DFT results

PBEsol run on Ir4Rh6NiPt3 (P1) finished: average volume per atom = 13.8 A^3/atom
r2SCAN run on ZrFeZn4 (F-43m), nickel substitutional on iron, sublattice concentration 1/4 finished: calculated HOMO-LUMO energy gap ΔEHL = 0.000 eV
OFR2 run on strontium telluride (SrTe) (P6_3/mmc) finished: average volume per atom = 36.7 A^3/atom
HSE06 run on Sc4Ru7Ge6 (Im-3m), manganese substitutional on ruthenium (6-fold site), sublattice concentration 1/14 finished: density of states within about 0.4 eV of the Fermi energy = 0.481 states/eV per atom, degree of spin polarisation around EF = 7.72 %, maximum local spin moment = 3.626 μB
r2SCAN run on L12 Fe3Ga (Pm-3m), Li substituting for Fe, 1 in 24 finished: density of states within about 0.4 eV of the Fermi energy = 0.438 states/eV per atom, degree of spin polarisation around EF = -42.96 %, net magnetic moment of the simulation cell (spin only) = 55.18 μB, maximum local spin moment = 2.563 μB
r2SCAN run on RbKLi2Se2 (P4mm), chlorine substitutional on selenium (site 2 of 2), sublattice concentration 1/8 finished: a-axis length = 4.520 Å, lattice constant c = 7.896 Å, volume change per atom = 5.101 %
HSE06 run on Li4SeO5 (C2/c) finished: calculated widest gap in the density of states around EF = 4.752 eV, calculated HOMO-LUMO energy gap ΔEHL = 4.752 eV
HSE06+D3(BJ) run on ordered InSe0.5S0.5 (Imm2), ultrathin sheet, 1-layer-thick film finished: ionization potential (IP) = 6.68 eV
PBEsol run on B2 RhIn, cadmium substitutional on rhodium, sublattice concentration 1/16 finished: density of states within about 0.4 eV of the Fermi energy = 0.527 states/eV per atom
HSE06 run on Ag3BrI2 (Imm2) finished: calculated minimum direct band gap = 2.426 eV
r2SCAN run on Mn2ZnC (P6_3/mmc), (10-10) surface, thickness t = 9.7 Å finished: magnetic moment = 1.43 Bohr magnetons per atom
SevenNet-0 (machine-learned potential) run on Li8Pb3 (C2/m), (1 1 0) surface, thickness t = 8.1 Å finished: surface energy = 0.65 J m-2